First-principles data

hybrid DFT (HSE06) predicts that AgAuSn8 [C222, orthorhombic] has an E_f of 0.1 eV/atom.
MACE-MPA-0 (machine-learned potential) predicts that PtNi2Pb [I-4m2, tetragonal] has a cell volume per atom of 15 Å³ per atom.